When bismuth-site tin (SnBi) in TaBiCa2O6 in R-3, #148 (site fraction 1/4) is calculated with HSE06 (remark: doubtful), the net spin moment of the cell is 0.000 μB and the largest spin moment on one atom is 0.000 μB.

We ran GGA-PBEsol on C substituting for O (next to 3 Al and 1 Ti) in beta-Al2TiO5 in Cmcm (1 in 30) and found that its net spin moment of the cell is 2 μB and its largest spin moment on one atom is 0.956 μB.

We ran HSE06 on cadmium-site indium (InCd) (site 3 of 6) in Cd3SSe2 in P3m1, #156 (site fraction 1/18) (remark: doubtful) and found that its net spin moment of the cell is 0.000 μB and its largest spin moment on one atom is 0.000 μB.

When a neutral S vacancy (site 3 of 4) in a sheet of Hf2ZrS4Se2 (27-atom cell) is calculated with HSE06 (remark: doubtful), the net spin moment of the cell is 2 μB.

We ran r²SCAN on iridium-site copper (CuIr) (site 3 of 3) in CoIr2W in Amm2, #38 (site fraction 1/16) (remark: doubtful) and found that its net spin moment of the cell is 9.137 μB.

When scandium-site hafnium (HfSc) (next to 5 Br and 1 Co) in CoSc7Br12 in R-3, #148 (14.3% Hf substitution) is calculated with r²SCAN, the net spin moment of the cell is 1 μB and the largest spin moment on one atom is 0.543 μB.

We ran LDA on neutral interstitial oxygen (O_i) in murdochite-type MnMg6O8 (supercell of 30 atoms) and found that its net spin moment of the cell is 6 μB and its largest spin moment on one atom is 2.672 μB.

When iodine-site tellurium (TeI) (site 1 of 2) in YRb2CsI6 in R3, #146 (site fraction 1/18) is calculated with AM05, the net spin moment of the cell is 1 μB and the largest spin moment on one atom is 0.403 μB.